G0W0@ωB97X-D3(BJ)//ωB97X-D3(BJ) predicts that gaseous TiEtCl2 (name: dichloro(ethyl)titanium) (remark: not checked against measurements) has a binding energy of occupied level 13 counted down from the HOMO, degenerate levels counted once of 20.8 eV, a binding energy of occupied level 14 counted down from the HOMO, degenerate levels counted once of 24.0 eV, a binding energy of occupied level 15 counted down from the HOMO, degenerate levels counted once of 24.5 eV and a binding energy of occupied level 16 counted down from the HOMO, degenerate levels counted once of 24.8 eV.